DFT results

a-SiO2 surface at a coverage of 4.1 OH/nm², band of the antisymmetric Si-Cl stretch of Cl bonded to Si (one mode per cell) at the reacting site after the step O-H* + SiHCl3 → O-SiHCl2* + HCl, computational cell 1.5 nm² in area by rev-vdW-DF2 (remark: not checked against measurements; one small patch, and a learned potential made the glass; the product may have lower forms) → surface-normal component of the infrared intensity per cell 33 km/mol
β-Si3N4(0001) with surface densities of 6.0 nm⁻² for NH2 and 6.0 nm⁻² for NH, band of the skeletal bend at CH bonded to two C and Hf (mixed with the bend of CH bonded to two C and Hf; 2 modes per cell) at the reacting site after the step N-H* + Hf(MeCp)2Me(OMe) → N-Hf(MeCp)2(OMe)* + CH4, computational cell 1.5 nm² in area by rev-vdW-DF2 (remark: not checked against measurements; the product may have lower forms) → surface-normal component of the infrared intensity per cell 48 km/mol
hydroxylated α-Al2O3(0001) with a bridging OH density of 15.3 nm⁻², band of the O-H stretch of OH bonded to two Al (the higher in wavenumber of 2 such; 3 modes per cell) at the reacting site before the step O-H* + SiCl4 → O-SiCl3* + HCl, computational cell 1.4 nm² in area by GGA-PBEsol (remark: not checked against measurements) → surface-normal component of the infrared intensity per cell 35 km/mol
otherwise hydrogen-saturated 2×1 silicon (001) surface, band of the scissor of SiH2 bonded to two Si (one mode per cell) at the reacting site after the step Si2H6(g) → Si2H5* + H* (at the two atoms of one dimer (bare Si and bare Si)), computational cell 2.4 nm² in area by r2SCAN+rVV10 (remark: not checked against measurements; this method's intensities are noisy on Si and Ge, and weak ones by twofold or more; the product may have lower forms) → surface-normal component of the infrared intensity per cell 13 km/mol
hydroxylated (0001) face of La2O3 in the hexagonal phase with an areal density of 10.0 OH per nm², band of the bend of OH bonded to two La (mixed with the bend of OH bonded to three La; the lower in wavenumber of 2 such; one mode per cell), computational cell 1.2 nm² in area by r2SCAN+rVV10 (remark: not checked against measurements; one of several forms of this termination) → surface-normal component of the infrared intensity per cell 12 km/mol
clean Si0.75Ge0.25(001)-2×1, band of the Si-H stretch of SiH bonded to Ge and two Si (one mode per cell) at the reacting site after the step SiH2Cl2(g) → SiHCl2* + H* (at the two atoms of one dimer (bare Si and bare Si)), 2.4 nm² cell by r2SCAN+rVV10 (remark: not checked against measurements; this method's intensities are noisy on Si and Ge, and weak ones by twofold or more; the product may have lower forms) → surface-normal component of the infrared intensity per cell 7.3 km/mol
bare Ru(0001), band of the umbrella of CH3 bonded to O (one mode per cell) at the reacting site before the step OMe* + H* → MeOH (earlier: MeOH dissociates at a bond to H), 1.0 nm² cell by r2SCAN+rVV10 (remark: not checked against measurements) → surface-normal component of the infrared intensity per cell 0.5 km/mol
otherwise hydrogen-terminated Ge(110) surface, band of the rock of SiH3 bonded to Ge (2 modes per cell) at the reacting site after the step SiH4(g) → SiH3* + H* (at two bonded surface atoms (bare Ge and bare Ge)), computational cell 1.4 nm² in area by rev-vdW-DF2 (remark: not checked against measurements; the product may have lower forms) → surface-normal component of the infrared intensity per cell 1.2 km/mol
AlN(0001) with NH2 and NH3 coadsorbed in a 3:1 ratio and occupying all top-layer Al sites, band of the antisymmetric N-H stretch of weakly hydrogen-bonded NH2 bonded to Al (6 modes per cell), computational cell 1.0 nm² in area by GGA-PBEsol (remark: not checked against measurements; the slab has an unscreened polarization field; rough, from few k-points) → infrared band strength per cell, summed over the two in-plane axes 750 km/mol
fluorinated rutile GeO2(110), with 5.6 terminal F and 5.6 bridging F per nm², band of the Ge-F stretch of F bonded to Ge (6 modes per cell), computational cell 1.1 nm² in area by r2SCAN+rVV10 (remark: not checked against measurements) → surface-normal component of the infrared intensity per cell 200 km/mol
hydroxylated monoclinic HfO2(-111) with terminal and bridging OH densities of 2.3 and 2.3 nm⁻² respectively, band of the antisymmetric C-H stretch of CH3 bonded to C (2 modes per cell) at the reacting site after the step OH* + EtSH → SEt* + H2O, computational cell 1.3 nm² in area by r2SCAN+rVV10 (remark: not checked against measurements; the product may have lower forms) → surface-normal component of the infrared intensity per cell 22 km/mol
a-InGaZnO4 surface at a coverage of 6.9 OH/nm², band of the bend of OH bonded to In and Zn (the higher in wavenumber of 2 such; one mode per cell), computational cell 1.2 nm² in area by r2SCAN+rVV10 (remark: not checked against measurements; one small patch, and a learned potential made the glass) → surface-normal component of the infrared intensity per cell 2.7 km/mol